Computed values

Q: What does r2SCAN+rVV10 give for BaAgPuTe₃ in Cmcm, no. 63?
A: The electron density of states mass is 6.6 m_e, the effective density of conduction states at 300 K is 4.3e+20 per cm³, the distance to the next conduction band of its spin is 0.00 eV, the distance to the conduction bottom of the other spin is 0.80 eV, the hole mass is 0.63 m_e and the hole density of states mass is 0.40 m_e.